PBEsol predicts that a zinc dopant on an aluminum site in AlB2LuO6 (R-3) (1 in every 4 substituted) has a ΔE_sub of 6.17 eV.

r2SCAN gives an arsenic dopant on a sulfur site (next to 1 Ag, 2 Y and 1 Zr) in AgS4YZr (Imma) (1 in every 16 substituted) a ΔE_sub of 3.02 eV.

r2SCAN predicts that V substituting for Ti (site 2 of 3) in Ti5Pd (Cmmm) (1 in 20) has a ΔE_sub of 0.14 eV.

LDA predicts that a tantalum dopant on a platinum site in pyrite-type platinum dinitride (1 in every 8 substituted) (remark: doubtful: it includes the strain energy of another functional's geometry) has a ΔE_sub of 0.07 eV.